Formula, Space group, Functional, Result
Mn3Cu2F10, P1, r2SCAN+U, net spin moment 0.87 μ_B/atom
PbPtZr, F-43m, r2SCAN, ρ 12.13 g/cm^3; formation energy ΔEcp relative to the most competing phases -75 meV per atom; cohesive energy (E_coh) 5.60 eV per atom